C5P4 (No. 161), at 0.5 GPa | OFR2 | calculated smallest direct gap 2.546 eV
TaRhAl (No. 74) | PBEsol | bulk modulus 219 GPa
Ti4AuAg (No. 123) | r²SCAN | formation energy -0.22 eV per atom
RbPBr6 (No. 12), +3% biaxial (001) strain at constant perpendicular cell length | r²SCAN (remark: without LO-TO splitting) | highest zone-center phonon frequency 346 cm⁻¹